Computed values

4H-CSi, Mg_Si–B_Si center, Si_k–Si_k site pair, M(q = -1) = 2 μ_B, M(q = -2) = 1 μ_B by DD-r²SCAN (remark: the spin is unsure; such barriers missed their lab check, and real ones can be far lower) → Marcus capture barrier (hole capture at charge -2) 0.48 eV
monoclinic HfO2 [P21/c], Al on Hf's site next to Al on Hf's site, net spin 1 μB at charge -1 and 0 μB at charge -2, in a metastable form at charge -2 by HSE06 (remark: one charge is never the lowest (negative U); one vibration describes it poorly; from an extrapolated curve; such barriers missed their lab check, and real ones can be far lower) → Marcus capture barrier (electron capture at charge -1) 1.33 eV
Si, Ni_i–In_Si center, M_tot = 0 μ_B at q = +1, M_tot = 1 μ_B at q = 0 by HISS (remark: a lower electronic state was found; such barriers missed their lab check, and real ones can be far lower) → Marcus capture barrier (electron capture at charge +1) 2.00 eV, classical capture barrier from the configuration-coordinate curves (hole capture at charge 0) 0.00 eV, Marcus capture barrier (hole capture at charge 0) 0.00 eV